Computed values

Calculations on a shorted capacitor of polar (Pca21) Hf0.5Zr0.5O2 (001) between Si-ended CoSi2(001) electrodes (8 cation planes thick, ordered alloy, fluorite-type CoSi2 strained to fit the film, abrupt single-domain model, polarization counted from cubic fluorite, with 1/2 O removed and 1/2 N added for each outermost cation at its top interface, polarized away from the top interface) with r2SCAN+rVV10 (remark: not checked against measurements; the electrode is strained by up to 5.1%; includes any change in the interface's reconstruction) yield an energy change from the stoichiometric interface (relative to O2 and N2 at 0 K, uncorrected) of 3.09 eV per O replaced.
With r²SCAN, we obtain for N-site P at a c-type TSD in AlN (space group P63mc, hexagonal) (Burgers vector b = [0001], ξ ∥ [0001], most stable core structure found, defect spacing of 10.0 Å along the dislocation line) a nearest-neighbour distance of P in the bulk, charge state 0 of 2.19 angstrom, a q_Löwdin(P), bulk, defect charge 0 of -0.51 e and a relaxation volume in the bulk, charge state 0 of 15.2 Å³.
With HSE06 ΔSCF on r2SCAN geometries, we obtain for sulfur on the oxygen site adjacent to lutetium on the hafnium site in baddeleyite-type HfO2 (charge +3, on the O site with 3 Hf at 2.04 to 2.14 Å, atom: S with 2 O at 1.58 to 1.61 Å, 3 Hf at 2.44 to 3.08 Å and 1 Lu at 2.79 Å, part of the defect) (remark: such values missed their lab check, which had only other elements) a ΔE_B(S 2p) relative to S_O (q = 0) of 6.34 eV.
Calculations on wz-AlN:Ca,Hf with 8.33% Ca and 8.33% Hf as percentages of all cation sites ((0001)-oriented film at -3% epitaxial strain, biaxial, one Al40Ca4Hf4N48 special quasirandom structure, uniform switching through the hexagonal layered (h-BN-type) phase) with r2SCAN+rVV10 (remark: this method missed its lab check; real films switch at far lower fields) yield an intrinsic coercive field for forward switching, from the steepest slope of the energy path of 49.2 MV/cm and an E_c,int from the path's maximum slope, backward direction of 46.1 MV/cm.
With HSE, we obtain for a tantalum interstitial in Bi3SbTe6 (space group R-3m, rhombohedral) (ordered compound, μ_i set to the pure elements) (remark: a lower state may be missing; an unsure finite-size correction; a hybrid suits this metal reservoir poorly; not checked against measurements) an E_f(q = +5, E_F = E_VBM) of -0.05 eV.
With HSE, we obtain for a vacant aluminum site adjacent to hafnium on the aluminum site in theta-Al2O3 (charge -1, spin 1/2, on the Al site with 4 O at a mean 1.77 Å and the Al site with 6 O at a mean 1.93 Å, about Cs symmetry, nucleus: O with 2 Al at 1.89 to 1.90 Å, with the most spin) a site-projected net spin of p character (PAW sphere) of 0.712 electrons.
Calculations on the recoil ejection of MgF4 from the surface of F-modified MgO(100) (O → 2 F, 11.4 per nm²), initially bare (recoil of 23.88 eV along the outward normal given to the entire MgF4 group with the ligands it shares with neighbours, 1 Mg–F and 7 F–Mg surface bonds, Mg 0.45 Å beneath the top atom, cell area 1.41 nm², 0 K, one trajectory) with r2SCAN molecular dynamics (remark: the fragment may still share charge with the slab where its flight was stopped) yield a restoring force on MgF4 at 7.95 fs of 6.46 eV/Å, a restoring force on MgF4 at 15.8 fs of 6.73 eV/Å, a restoring force on MgF4 at 24.54 fs of 5.76 eV/Å, a restoring force on MgF4 at 34.27 fs of 4.83 eV/Å, a restoring force on MgF4 at 44.66 fs of 4.11 eV/Å and a restoring force on MgF4 at 57.92 fs of 3.34 eV/Å.
With one-shot HSE06 on r2SCAN+rVV10 orbitals and geometries, we obtain for a polar o-phase (Pca21) HfO2 (010) film with 6 layers of metal ions and vacuum on both sides (polar axis c, bare 2×1 supercell (53 Å²), 2 Y_Hf and 1 V_O in the middle layers) (remark: not checked against measurements; includes the doped film's leaving its phase; the k-mesh can miss a band edge) an IE on the side of the slab with the higher vacuum level before doping of 8.62 eV, an ionisation energy at the face with the lower vacuum level before doping of 8.97 eV, an electron affinity on the side that had the higher vacuum level in the undoped film of 3.45 eV, an electron affinity at the face with the lower vacuum level before doping of 3.80 eV and a theoretical band gap (counting any surface states) of 5.17 eV.
Calculations on chromium on the titanium site in anatase TiO2 (space group I41/amd, tetragonal) (charge 0, spin 1, about C2v symmetry, nucleus: O with 2 Ti at 1.90 to 1.96 Å and 1 Cr at 1.95 Å, 1.95 Å from the atom with the most spin, mean of 2 alike) with DD-PBE0 on HSE06 geometries yield an a_iso(¹⁷O) of 2.09 MHz, a ¹⁷O anisotropic HFCC A_aniso (A∥ = A_iso + 2A_aniso) of 1.63 MHz, a quadrupolar coupling constant χ of oxygen-17 of -2.47 MHz and a net spin within the atom's Voronoi cell of 0.028 electrons.
With HSE06-D3(BJ)//r2SCAN+rVV10, we obtain for the etch step (*Ge)3GeBr + HF(g) → (*Ge)2GeBrF + *GeH (HF breaking the Ge-Ge back bond) on (111) surface of germanium with every outermost atom terminated by a single bromine atom (A_cell = 1.25 nm²) (remark: not checked against measurements; other bonds change too; the product probably lies well above its usual form) a reaction energy from separated reactants to product of 1.69 eV.
With rev-vdW-DF2, we obtain for (CH3)2NNH2* → CH3N(CH2)NH2* + H* on Ir(111) already carrying 7.8 × 10¹⁴ CO/cm² (slab cell with a surface area of 1.03 nm²) (remark: this method missed its lab check on clean surfaces' barriers; the layer rearranges into a higher form than its reference, and a lower one may exist) an energy barrier for the surface reaction from the adsorbed initial state of 1.10 eV and a ΔE_TS relative to the clean surface (gas-phase reference for both) of 0.99 eV.
Calculations on CH3I* dissociation into CH3* + I* on ScSi(010) (Sc/Si termination, c < a < b setting) with optB88-vdW//rev-vdW-DF2 (remark: not checked against measurements) yield a ΔE of reaction with adsorbates at infinite separation of -2.42 eV.
Calculations on Pd/NiAl(110) (single adatom, bare surface) (no chemical reaction with the support) with r2SCAN+rVV10 (remark: this method missed its lab check) yield an adsorption energy relative to the isolated gas-phase atom (positive = exothermic) of 4.22 eV.
With RPBE, we obtain for the Zr monomer at an A step (square microfacet) on Re(0001) an adatom energy at the step bottom relative to the terrace of -1.017 eV.
Calculations on the reaction Cl* + H* → HCl(g) (recombinative desorption) at two bonded surface atoms (In-Cl and As-H) on otherwise uncovered (110) surface of InAs (in-plane supercell area 1.57 nm²) with ωB97M-V//r2SCAN+rVV10 (remark: not checked against measurements) yield an overall reaction energy, products separated of 1.26 eV, a reaction energy ΔE before by-product desorption, products adsorbed of 0.92 eV and an E_des of the gaseous product of 0.35 eV.
With rev-vdW-DF2, we obtain for AlH3(N(CH3)3) adsorbed on Ru(0001) precovered with 3.1 Me-amd per nm² (1.59 nm² cell, Me-amd: N,N'-dimethylacetamidinate) (remark: this method missed its lab check on clean surfaces; it may split as it lands; the clean surface's cell may differ in width) a ΔE_ads relative to the clean surface (positive = weaker adsorption) of 1.92 eV.